Calculated properties

When ZrSnS<sub>3</sub> (zirconium tin sulfide) [#62] is calculated with r²SCAN + spin-orbit coupling (remark: The undoped crystal's own electrons and holes change the coefficient by 10 μV/K or more up to 10¹⁸ per cm³ at 900 K, and the second set's often at heavier doping and lower temperature too. Those values hang on the gap, and on giving electrons and holes the same relaxation time. r2SCAN usually makes a gap too narrow. HSE06 gives these bands a gap of 1.52 eV), the n<sub>i</sub> at 600 K is 2.8e+15 cm⁻³ and the n<sub>i</sub> at 900 K is 2.1e+17 cm⁻³.
We ran HSE06 + spin-orbit coupling on Bi3In5S12 [C2/m] and found that its n<sub>i</sub> at 900 K is 2.1e+15 cm⁻³.
We ran r²SCAN + spin-orbit coupling on SrLaI<sub>4</sub> (strontium lanthanum iodide) [#15] (remark: The undoped crystal's own electrons and holes change the coefficient by 10 μV/K or more up to 10²⁰ per cm³ at 300 K, up to 10²⁰ at 600 K and up to 10²⁰ at 900 K, and the second set's often at heavier doping and lower temperature too. Those values hang on the overlap, and on giving electrons and holes the same relaxation time. r2SCAN can close a real gap) and found that its n<sub>i</sub> at 300 K is 6.2e+19 cm⁻³, its n<sub>i</sub> at 600 K is 1e+20 cm⁻³ and its n<sub>i</sub> at 900 K is 1.6e+20 cm⁻³.
When Cu2MgSnTe4 [I-4] is calculated with r²SCAN + spin-orbit coupling (remark: The undoped crystal's own electrons and holes change the coefficient by 10 μV/K or more up to 10¹⁹ per cm³ at 300 K, up to 10²⁰ at 600 K and up to 10²⁰ at 900 K, and the second set's often at heavier doping and lower temperature too. Those values, of which some even have their sign reversed, hang on the gap, and on giving electrons and holes the same relaxation time. r2SCAN usually makes a gap too narrow. HSE06 gives these bands a gap of 0.54 eV), the n<sub>i</sub> at 300 K is 2e+18 cm⁻³, the n<sub>i</sub> at 600 K is 1.3e+19 cm⁻³ and the n<sub>i</sub> at 900 K is 3.8e+19 cm⁻³.